Calculated properties

Crystal & Symmetry & Case & Method & Remark & Result \\
\hline
(110) CsCl-type IrGa surface & - & 10.8 Å thin film & DFT-PBE & - & γ$_{surf}$ 1.11 J m⁻² \\
AgAuPb8 & C222 & - & DFT-PBE & - & density of electronic states g(E) within roughly 0.4 eV on either side of the Fermi level 0.479 states/eV per atom \\
Co3NiSi8 & I4/mmm & neutral Co vacancy (site 1 of 2), 24-atom cell & DFT (LDA) & - & mean radial shift ⟨Δr⟩ of the defect's first neighbours (negative if inward) -0.054 Å; displacement d$_{max}$ of the most displaced host atom 0.082 Å \\
PtPd$_{3}$Ni$_{2}$Si$_{3}$ & Amm2, No. 38 & - & MACE-MPA-0 (machine-learned potential) & - & bulk modulus 178 GPa \\
InGaAlAs$_{3}$ & Imm2, No. 44 & neutral interstitial lithium (Li$_{i}$), 30-atom simulation cell, with respect to the elemental phases & DFT-r2SCAN & - & formation enthalpy 0.29 eV \\
InGaAl2O6 & R3 & - & DFT-PBE & - & E$_{form}$ -2.26 eV atom⁻¹ \\
(101) CsMn$_{2}$P$_{2}$ surface & I4/mmm, No. 139 & 7.4 Å thin film & DFT (LDA) & - & workfunction 3.99 eV \\
InAl$_{2}$GaAs$_{3}$Sb & Cm, No. 8 & - & SevenNet-l3i5+D3(BJ) (machine-learned potential) & - & E$_{form}$ -0.24 eV atom⁻¹ \\
(110) Fe$_{2}$CoPd surface & P4/mmm, No. 123 & 3.9 Å thin film & PET-OMat-S (machine-learned potential) & - & γ$_{surf}$ 1.97 J m⁻² \\
rock-salt HfN & Fm-3m & (001) surface, 13.5 Å film & DFT-PBE & - & density of electronic states g(E) within roughly 0.2 eV on either side of the Fermi level 0.277 states/eV per atom \\
Ta$_{3}$HfMn$_{2}$Sb$_{2}$ & Pm, No. 6 & - & SevenNet-l3i5 (machine-learned potential) & - & bulk modulus 157 GPa \\
B$_{4}$NP$_{3}$ & Pmm2, No. 25 & neutral phosphorus-site vacancy (VP) (site 2 of 2), 32 atoms/cell & DFT-PBE & - & mean radial shift ⟨Δr⟩ of the defect's first neighbours (negative if inward) 0.075 Å; displacement d$_{max}$ of the most displaced host atom 0.222 Å \\
(10-10) PdCrSb$_{2}$ surface & P-3m1, No. 164 & 14.1 Å thin film & DFT-PBEsol & - & workfunction 4.76 eV \\
RbBiF$_{4}$ & R-3m, No. 166 & - & DFT-r2SCAN & - & cell volume per atom 18.3 Å³/atom \\
TaSn2S5Se & Cm & - & DFT (LDA) & doubtful: it includes the strain energy of another functional's geometry & E$_{form}$ -0.66 eV atom⁻¹ \\
MgPt$_{2}$Al & P2$_{1}$, No. 4 & - & WC & - & density of electronic states g(E) within roughly 0.2 eV on either side of the Fermi level 0.406 states/eV per atom \\
Ga$_{2}$CS & R3m, No. 160 & - & DFT-PBE & - & lattice parameter a 3.540 Å; lattice constant c 18.67 Å; D$_{calc}$ 4.512 g/cc; average nearest-neighbor distance 2.106 Å; minimum interatomic distance 1.990 Å \\
C15 MgZn2 & Fd-3m & - & DFT-r2SCAN & - & density of electronic states g(E) within roughly 0.4 eV on either side of the Fermi level 0.244 states/eV per atom \\
(11-20) EuGe2-type strontium digermanide surface & - & 10.3 Å thin film & revTPSS & - & workfunction 3.51 eV \\
(010) ordered Ag$_{2}$Se$_{0.5}$Te$_{0.5}$ surface & Pc, No. 7 & 8.7 Å thin film & HSE06@PBE & - & calculated smallest valence-to-conduction band gap at the same k-point 1.121 eV \\
MgLu$_{2}$ & R32, No. 155 & - & DFT-PBE & - & calculated bandgap 0.00 eV \\
Cu & - & (111) film, about 10 Å thick & DFT (LDA) & - & density of electronic states g(E) within roughly 0.2 eV on either side of the Fermi level 0.294 states/eV per atom \\
(11-20) AuAg surface & R-3m, No. 166 & 4.3 Å thin film & PET-MAD-S 1.6 (machine-learned potential) & - & γ$_{surf}$ 1.10 J m⁻² \\
(11-20) GaAlSbBi surface & R3m, No. 160 & 6.7 Å thin film & DFT-PBE & - & workfunction 4.50 eV \\